Simulation summary

crystal & system & functional & remark & depth of the valence band maximum below the vacuum level of the face near the dopants [eV] & ionization potential on the side away from the dopants [eV] & electron affinity (E$_{vac}$ − E$_C$), near-dopant face [eV] & EA (far face) [eV] & computed band gap E$_g$ (counting any surface states) [eV] \\
\hline
free-standing rutile (P42/mnm) GeO$_2$(110) slab with 6 cation layers & 2×1 cell with bare faces: 2 Sc substituted for Ge, 1 V_O, 36 Å² cell, dopant layer = 2nd cation layer from the surface & one-shot HSE06 on r²SCAN+rVV10 orbitals and geometries & not checked against measurements; the k-mesh can miss a band edge & 6.92 & 9.06 & 4.94 & 7.08 & 2.0 \\